Computed values

Formula  Space group  Functional  Remark  Energy of mixing from WO3 and WS3 in the P6/mmm structure [meV/atom]
WS2O  P6/mmm  PET-MAD-S 1.6 (machine-learned potential)  doubtful: the cell and its end members may not have kept one structure  -2.759